{"compound": "Ga6PSb5", "space_group": "Cm, No. 8", "method": "PBE", "remark": "doubtful: it includes the strain energy of another functional's geometry", "formation energy [eV per atom]": -0.17}